{"formula": "a Si dangling bond (backed by three N) with Sb in place of the Si near the interface of SiO2 on Si3N4", "case": "2.0 Å into the amorphous Si3N4 from interface 1", "xc": "r2SCAN meta-GGA", "remark": "one site in one model; the glass itself may hold the carrier; the defect moves or rebonds away from this site; the same calculation in HSE06 missed its lab check", "(0/-2) charge transition level above the VBM of amorphous Si3N4 [eV]": 3.01}